Relaxed structures from a DFT study of interstitial O in Ge4Se3S (P-1)

They can include metastable forms and reference structures, such as a clean host or a free molecule. Learned potentials proposed many of the starting structures, and made any amorphous part.

A periodic cell (Ge32OS8Se24, charge -2), relaxed in HSE06:
65
Lattice="-11.7588 0.0165 -0.0215 3.5389 -2.9523 -10.8487 -3.7098 -11.5476 0.0072" pbc="T T T"
Ge -11.789 -13.342 -9.593
Ge -1.134 -7.658 -9.635
Ge -5.892 -13.465 -9.46
Ge -6.988 -7.534 -9.492
Ge -4.432 -4.873 -9.477
Ge -3.481 -10.699 -9.43
Ge -9.331 -10.399 -9.379
Ge 1.403 -4.817 -9.41
Se -2.515 -13.796 -9.282
Se -0.114 -10.822 -9.276
Se -3.601 -8.187 -9.265
Se -9.509 -7.851 -9.3
Se -1.123 -5.133 -9.297
Se -6.014 -10.938 -9.188
Se -8.343 -13.925 -9.132
Se -6.94 -5.036 -9.108
S -3.766 -5.425 -7.213
S -2.97 -10.995 -7.081
S -9.012 -10.587 -7.073
Se -0.706 -7.988 -7.067
S -10.161 -5.055 -7.111
Se -7.754 -2.024 -7.102
Se -6.493 -7.937 -7.028
Se -1.679 -2.324 -7.01
Ge -0.59 -10.529 -6.785
Ge -3.9 -7.729 -6.795
Ge -9.958 -7.403 -6.803
Ge -1.445 -4.908 -6.81
Ge 0.829 -1.867 -6.779
Ge -6.682 -10.455 -6.728
Ge -7.349 -4.504 -6.572
Ge -5.209 -1.934 -6.601
O -5.632 -3.713 -6.006
Ge -10.231 -9.803 -4.166
Ge -7.9 -6.957 -4.207
Ge -2.026 -6.951 -4.176
Ge -11.278 -3.96 -4.151
Ge -8.978 -1.183 -4.154
Ge -3.118 -1.156 -4.178
Ge -4.378 -9.737 -4.134
Ge -5.546 -3.919 -4.063
Se -5.376 -6.555 -3.929
Se -10.167 -12.364 -3.793
Se -4.299 -12.282 -3.839
S -7.868 -9.373 -3.802
S -1.997 -9.35 -3.782
Se -11.266 -6.509 -3.843
S -3.089 -3.554 -3.846
S -8.908 -3.563 -3.743
Se -10.767 -9.375 -1.663
Se -8.337 -6.473 -1.671
Se -2.503 -6.44 -1.688
Se -11.871 -3.575 -1.679
Se -9.429 -0.676 -1.666
Se -3.549 -0.704 -1.651
Se -4.912 -9.359 -1.645
Ge -2.664 -3.907 -1.494
Ge -13.283 -9.696 -1.437
Ge -7.423 -9.729 -1.422
Ge -5.005 -6.806 -1.434
Ge -0.176 -1.07 -1.354
Ge -10.821 -6.848 -1.34
Ge -8.471 -3.942 -1.317
Se -5.985 -3.591 -1.244
Ge -6.038 -1.085 -1.236

A periodic cell (Ge32OS8Se24), relaxed in DD-RSH-CAM with forces of up to 0.17 eV/Å left:
65
Lattice="-11.7588 0.0165 -0.0215 3.5389 -2.9523 -10.8487 -3.7098 -11.5476 0.0072" pbc="T T T"
Ge -11.737 -13.468 -9.553
Ge -5.899 -13.446 -9.558
Ge -6.982 -7.504 -9.6
Ge -4.594 -4.789 -9.558
Ge -3.438 -10.629 -9.464
Ge -9.323 -10.478 -9.509
Ge -1.087 -7.678 -9.528
Se -8.382 -13.794 -9.266
Se -2.485 -13.824 -9.269
Se -5.958 -10.918 -9.263
Se -0.085 -10.909 -9.277
Se -3.582 -8.098 -9.314
Se -9.488 -7.929 -9.297
Se -1.192 -5.147 -9.335
Ge 1.357 -4.836 -9.342
Se -7.049 -5.054 -9.193
S -8.897 -10.784 -7.151
S -4.019 -5.211 -7.21
S -2.991 -10.949 -7.092
Se -6.537 -7.949 -7.091
Se -1.732 -2.269 -7.07
Se -0.717 -7.995 -7.03
S -10.196 -5.058 -7.031
Se -7.619 -2.045 -7.04
Ge -2.932 -13.375 -6.787
Ge -6.522 -10.462 -6.788
Ge -0.613 -10.541 -6.764
Ge -4.003 -7.574 -6.837
Ge -9.968 -7.379 -6.759
Ge -1.641 -4.837 -6.849
Ge -8.811 -13.204 -6.732
Ge -7.361 -4.408 -6.087
O -5.994 -3.603 -5.078
Ge 0.418 -4.042 -4.311
Ge -12.718 -12.644 -4.243
Ge -4.321 -9.828 -4.19
Ge -10.275 -9.694 -4.188
Ge -1.997 -7.021 -4.24
Ge -7.963 -6.944 -4.197
Ge -3.111 -1.154 -4.204
Se -10.2 -12.216 -3.882
Se -11.239 -6.553 -3.896
S -8.977 -3.548 -3.92
Se -4.306 -12.347 -3.813
S -1.947 -9.415 -3.821
S -7.875 -9.322 -3.839
Se -5.347 -6.617 -3.78
Ge -5.162 -4.247 -3.723
S -3.01 -3.609 -3.74
Se -11.76 -3.657 -1.751
Se -10.759 -9.358 -1.674
Se -4.853 -9.444 -1.675
Se -2.392 -6.555 -1.659
Se -8.371 -6.436 -1.689
Se -9.42 -0.716 -1.722
Se -3.587 -0.657 -1.708
Se -6.028 -3.536 -1.615
Ge -7.395 -9.685 -1.454
Ge -8.598 -3.925 -1.512
Ge -13.274 -9.731 -1.443
Ge -6.08 -0.932 -1.384
Ge -10.866 -6.83 -1.346
Ge -0.123 -1.16 -1.262
Ge -4.853 -6.972 -1.17
Ge -2.446 -4.064 -1.213

A periodic cell (Ge32OS8Se24, charge -1, net moment 1 μB), relaxed in DD-RSH-CAM:
65
Lattice="-11.7588 0.0165 -0.0215 3.5389 -2.9523 -10.8487 -3.7098 -11.5476 0.0072" pbc="T T T"
Ge -11.778 -13.386 -9.588
Ge -1.08 -7.695 -9.575
Ge -5.936 -13.447 -9.485
Ge -6.977 -7.521 -9.52
Ge -4.493 -4.814 -9.506
Ge -3.467 -10.681 -9.443
Ge -9.312 -10.448 -9.385
Ge 1.395 -4.825 -9.407
Se -2.517 -13.811 -9.284
Se -0.1 -10.855 -9.276
Se -3.571 -8.154 -9.294
Se -9.495 -7.888 -9.302
Se -1.136 -5.159 -9.327
Se -6.004 -10.917 -9.205
Se -8.38 -13.879 -9.091
Se -6.981 -5.035 -9.103
S -3.851 -5.339 -7.212
S -2.979 -10.979 -7.079
S -8.992 -10.66 -7.063
S -10.141 -5.065 -7.088
Se -7.76 -2.059 -7.069
Se -0.689 -7.998 -7.048
Se -6.497 -7.936 -7.042
Se -1.705 -2.305 -7.027
Ge -0.595 -10.552 -6.776
Ge -3.924 -7.671 -6.816
Ge -9.932 -7.42 -6.795
Ge -1.515 -4.879 -6.831
Ge 0.803 -1.854 -6.779
Ge -6.652 -10.46 -6.732
Ge -7.416 -4.531 -6.474
Ge -5.26 -1.898 -6.469
O -5.771 -3.66 -5.659
Ge -11.271 -4.003 -4.257
Ge -6.827 -12.676 -4.175
Ge -10.242 -9.762 -4.207
Ge -4.353 -9.749 -4.178
Ge -1.998 -6.989 -4.209
Ge -7.951 -6.932 -4.209
Ge -8.992 -1.177 -4.209
Se -11.238 -6.538 -3.859
Se -5.37 -6.535 -3.904
Ge -5.327 -4.041 -3.94
Se -10.186 -12.317 -3.816
Se -4.311 -12.285 -3.832
S -1.974 -9.383 -3.802
S -7.869 -9.338 -3.828
S -8.894 -3.581 -3.828
S -3.013 -3.572 -3.837
Se -10.762 -9.382 -1.679
Se -4.906 -9.356 -1.676
Se -8.332 -6.452 -1.672
Se -2.447 -6.476 -1.69
Se -11.825 -3.609 -1.73
Se -9.422 -0.698 -1.691
Se -3.568 -0.668 -1.663
Ge -13.278 -9.711 -1.437
Ge -7.433 -9.684 -1.436
Ge -4.944 -6.837 -1.356
Ge -2.573 -3.953 -1.422
Ge -8.547 -3.916 -1.403
Se -6.038 -3.53 -1.411
Ge -10.823 -6.853 -1.326
Ge -0.157 -1.105 -1.33
Ge -6.065 -0.997 -1.264

A periodic cell (Ge32OS8Se24, charge -2), relaxed in DD-RSH-CAM with forces of up to 0.19 eV/Å left:
65
Lattice="-11.7588 0.0165 -0.0215 3.5389 -2.9523 -10.8487 -3.7098 -11.5476 0.0072" pbc="T T T"
Ge -1.131 -7.663 -9.65
Ge -11.79 -13.344 -9.607
Ge -5.896 -13.474 -9.466
Ge -6.985 -7.536 -9.502
Ge -4.429 -4.87 -9.466
Ge -3.48 -10.696 -9.426
Ge -9.33 -10.403 -9.376
Ge 1.408 -4.819 -9.409
Se -2.519 -13.794 -9.283
Se -0.114 -10.824 -9.277
Se -3.6 -8.179 -9.261
Se -9.507 -7.851 -9.302
Se -1.123 -5.138 -9.296
Se -6.018 -10.945 -9.185
Se -8.353 -13.915 -9.132
Se -6.943 -5.035 -9.106
S -3.771 -5.423 -7.195
S -2.971 -11 -7.073
S -9.01 -10.596 -7.064
Se -0.71 -7.985 -7.064
S -10.151 -5.056 -7.104
Se -7.754 -2.02 -7.106
Se -6.498 -7.935 -7.023
Se -1.677 -2.317 -7.004
Ge -0.59 -10.531 -6.776
Ge -3.901 -7.729 -6.781
Ge -9.955 -7.406 -6.793
Ge -1.445 -4.905 -6.804
Ge 0.837 -1.871 -6.766
Ge -6.678 -10.456 -6.714
Ge -7.345 -4.501 -6.564
Ge -5.207 -1.932 -6.594
O -5.633 -3.71 -6.003
Ge -10.232 -9.801 -4.178
Ge -7.9 -6.952 -4.222
Ge -2.025 -6.952 -4.187
Ge -11.284 -3.959 -4.163
Ge -8.983 -1.181 -4.165
Ge -3.122 -1.16 -4.194
Ge -4.377 -9.736 -4.143
Ge -5.547 -3.917 -4.073
Se -5.368 -6.549 -3.929
S -3.093 -3.561 -3.853
Se -10.165 -12.365 -3.803
Se -4.3 -12.282 -3.842
S -7.867 -9.369 -3.811
S -1.996 -9.351 -3.788
Se -11.261 -6.511 -3.845
S -8.913 -3.562 -3.753
Se -10.771 -9.378 -1.661
Se -8.336 -6.47 -1.671
Se -2.498 -6.439 -1.688
Se -11.867 -3.578 -1.677
Se -9.425 -0.68 -1.662
Se -3.549 -0.702 -1.654
Se -4.915 -9.361 -1.644
Ge -2.664 -3.903 -1.494
Ge -13.29 -9.697 -1.436
Ge -7.43 -9.724 -1.422
Ge -5.003 -6.807 -1.424
Ge -10.821 -6.848 -1.332
Ge -8.475 -3.938 -1.32
Ge -0.175 -1.07 -1.347
Se -5.982 -3.594 -1.246
Ge -6.038 -1.084 -1.233
